First-principles data

Within r²SCAN, PbSb2O6-type CaSb2O6 is found to have an average self-force constant of Ca of 104 N/m, an average self-force constant of Sb of 611 N/m and an average self-force constant of O of 239 N/m.
Within r²SCAN, Ba4LuRe2O12 (space group R-3m) is found to have an average self-force constant of Ba of 85 N/m, an average self-force constant of Lu of 240 N/m, an average self-force constant of Re of 674 N/m and an average self-force constant of O of 173 N/m.
Cs2PdBi2 (space group Cmcm) was studied in r2SCAN+rVV10, where its average self-force constant of Cs equals 24 N/m, its average self-force constant of Pd equals 88 N/m and its average self-force constant of Bi equals 89 N/m.
MgZnTe2 (space group P-4m2) was studied in r2SCAN+rVV10, where its average self-force constant of Mg equals 86 N/m, its average self-force constant of Zn equals 79 N/m and its average self-force constant of Te equals 108 N/m.